DFT results

1. PbCs2F6 (space group P-3m1): r2SCAN with spin-orbit coupling VBM spin splitting (r2SCAN) 0.000 meV, Rashba spin-orbit coupling strength at the top of the valence band in r2SCAN 0.00 eV Å, CB-edge spin splitting Δ_c from r2SCAN 0.000 meV, r²SCAN conduction-band-edge Rashba constant 0.00 eV Å, valley splitting Δ_v of the valence band edge at the r²SCAN level 0.000 meV
2. VAgCl6 (space group R-3): r2SCAN with spin-orbit coupling VBM spin splitting (r2SCAN) 0.000 meV, Rashba spin-orbit coupling strength at the top of the valence band in r2SCAN 0.00 eV Å, CB-edge spin splitting Δ_c from r2SCAN 0.000 meV, r²SCAN conduction-band-edge Rashba constant 0.00 eV Å, valley splitting Δ_v of the valence band edge at the r²SCAN level 0.000 meV
3. AlTl3F6 (space group I4/mmm): r2SCAN with spin-orbit coupling VBM spin splitting (r2SCAN) 0.000 meV, Rashba spin-orbit coupling strength at the top of the valence band in r2SCAN 0.00 eV Å, CB-edge spin splitting Δ_c from r2SCAN 0.000 meV, r²SCAN conduction-band-edge Rashba constant 0.00 eV Å, valley splitting Δ_v of the valence band edge at the r²SCAN level 0.000 meV
4. Cs2GeI4Br2 (space group Imm2): r2SCAN with spin-orbit coupling VBM spin splitting (r2SCAN) 0.000 meV, Rashba spin-orbit coupling strength at the top of the valence band in r2SCAN 0.10 eV Å, r²SCAN VB-edge uniaxial spin fraction 97 %, overall uniaxial spin fraction at the valence band maximum in r²SCAN 74 %, CB-edge spin splitting Δ_c from r2SCAN 27 meV
5. Ta2Pb5O8I4 (space group P1): r2SCAN with spin-orbit coupling VBM spin splitting (r2SCAN) 45 meV, Rashba spin-orbit coupling strength at the top of the valence band in r2SCAN 0.48 eV Å, r²SCAN VB-edge uniaxial spin fraction 81 %, overall uniaxial spin fraction at the valence band maximum in r²SCAN 80 %, CB-edge spin splitting Δ_c from r2SCAN 333 meV
6. Pb4SbF11 (space group I4): r2SCAN with spin-orbit coupling VBM spin splitting (r2SCAN) 1 meV, CB-edge spin splitting Δ_c from r2SCAN 51 meV, r²SCAN conduction-band-edge Rashba constant 0.34 eV Å, proportion of conduction band edge spin polarization along one axis, r2SCAN meta-GGA 79 %, overall uniaxial spin fraction at the conduction band minimum in r²SCAN 45 %
7. ThInTlF6 (space group P-6): r2SCAN with spin-orbit coupling VBM spin splitting (r2SCAN) 0.000 meV, Rashba spin-orbit coupling strength at the top of the valence band in r2SCAN 0.00 eV Å, CB-edge spin splitting Δ_c from r2SCAN 0.000 meV, r²SCAN conduction-band-edge Rashba constant 0.01 eV Å, valley splitting Δ_v of the valence band edge at the r²SCAN level 0.000 meV
8. GaTeI (space group P3m1): r2SCAN with spin-orbit coupling VBM spin splitting (r2SCAN) 0.000 meV, Rashba spin-orbit coupling strength at the top of the valence band in r2SCAN 0.00 eV Å, CB-edge spin splitting Δ_c from r2SCAN 43 meV, r²SCAN conduction-band-edge Rashba constant 1.20 eV Å, proportion of conduction band edge spin polarization along one axis, r2SCAN meta-GGA 50 %
9. La3SbO3F3 (space group R-3m): r2SCAN with spin-orbit coupling VBM spin splitting (r2SCAN) 0.000 meV, Rashba spin-orbit coupling strength at the top of the valence band in r2SCAN 0.00 eV Å, CB-edge spin splitting Δ_c from r2SCAN 0.000 meV, r²SCAN conduction-band-edge Rashba constant 0.00 eV Å, valley splitting Δ_v of the valence band edge at the r²SCAN level 0.000 meV
10. SnCs2I6 double perovskite: r2SCAN with spin-orbit coupling VBM spin splitting (r2SCAN) 0.000 meV, Rashba spin-orbit coupling strength at the top of the valence band in r2SCAN 0.00 eV Å, CB-edge spin splitting Δ_c from r2SCAN 0.000 meV, r²SCAN conduction-band-edge Rashba constant 0.00 eV Å, valley splitting Δ_v of the valence band edge at the r²SCAN level 0.000 meV
11. GaTlTe2 (space group I4/mcm): r2SCAN with spin-orbit coupling VBM spin splitting (r2SCAN) 0.000 meV, Rashba spin-orbit coupling strength at the top of the valence band in r2SCAN 0.00 eV Å, CB-edge spin splitting Δ_c from r2SCAN 0.000 meV, r²SCAN conduction-band-edge Rashba constant 0.00 eV Å, valley splitting Δ_v of the valence band edge at the r²SCAN level 0.000 meV
12. Au2LiCsTe2 (space group Cccm): r2SCAN with spin-orbit coupling VBM spin splitting (r2SCAN) 0.000 meV, Rashba spin-orbit coupling strength at the top of the valence band in r2SCAN 0.00 eV Å, CB-edge spin splitting Δ_c from r2SCAN 0.000 meV, r²SCAN conduction-band-edge Rashba constant 0.00 eV Å, valley splitting Δ_v of the valence band edge at the r²SCAN level 0.000 meV